First-principles data

PBE+U linear response, mean field run on Ca2CoFeO6 (calcium cobalt iron oxide) (space group P21/c), transition: Curie finished: linear-response mean-field estimate of the Curie point = 553 K